Computed values

* CH2C(C)CH2(a) → CH2C(C)CH(a) + H(a) on the Mo(111) facet: harmonic transition-state theory on optB88-vdW//rev-vdW-DF2 (remark: the same calculation in rev-vdW-DF2 missed its lab check on barriers) log10 of the forward rate constant in s⁻¹ at 200 °C 8.6, log10 of the forward rate constant in s⁻¹ at 300 °C 9.4, log10 of the forward rate constant in s⁻¹ at 400 °C 10.0, log10(k_rev/s⁻¹) at 300 °C, per site at unit coverages 5.0
* Si(100) 2×1 with both atoms of every dimer bearing one H, etch step (*Si)2SiCl2 + Cl(g) → (*Si)SiCl3 + *Si• (Cl• breaking the Si-Si back bond; once the site has reacted with 1 HCl), 1.18 nm² supercell: HSE06-D3(BJ)//r²SCAN+rVV10 (remark: not checked against measurements; the path was followed in a higher electronic state; without the halogen atom's spin-orbit coupling) reaction energy ΔE_r from the isolated reactants to the product -1.87 eV
* gas-phase reaction AsH3 → AsH + H2: r²SCAN-D4//PBE0-D3(BJ) (remark: not checked against measurements) enthalpy change of the reaction at 298 K 165.5 kJ/mol
* gaseous GeMe3(NCO): PBE0-D3(BJ) Ge-C bond length (central atom to ligand) 1.939 Å, Ge-N bond length (central atom to ligand) 1.855 Å, intrinsic atomic orbital (IAO) charge of the central Ge atom 1.17 e, atoms-in-molecules (AIM) charge of the central Ge atom 1.79 e